Simulation summary

[rev-vdW-DF2] the reaction SiH2I2* → SiHI2* + H* on Si-terminated IrSi(011) (axes b < a < c) precovered with 2.5 CH2CHCH2 per nm², 1.57 nm² cell (remark: not checked against measurements; it may split as it lands; the layer rearranges into a higher form than its reference, and a lower one may exist): surface reaction energy ΔE, each adsorbate in its own cell = -1.78 eV